| compound | space group | case | method | lowest zone-centre optic mode frequency (negative when imaginary) [cm⁻¹] |
|---|---|---|---|---|
| YPd2Al | P63/mmc | at 9 GPa | DFT-PBEsol | 84.66 |
| In4Ga2P3As3 | P3m1 | at 3 GPa | PET-OMat-S (machine-learned potential) | 29.50 |